Computed values

PBEsol ΔSCF on r²SCAN+rVV10 geometries gives a surface Ta atom (bonded to 5 N, and to N of the adsorbate; 0.4 Å below the adsorbate-free surface's top heavy atom; one of 2 alike) beside intact adsorbed HfCp(NMe2)3 on clean cubic TaN(100) in a distorted geometry (surface coverage 0.65 nm⁻²) (remark: its lab check passed, but had no case like this; the thin slab distorts; the surface is metastable, as it has a lower form; the slab is probably too thin, so it may be 0.4 eV off; its calibration, in a metal, may not carry over; a bond of the surface opens) a Ta 4f7/2 core-electron binding energy (CEBE) from EF on a scale anchored to one measured line of 23.65 eV.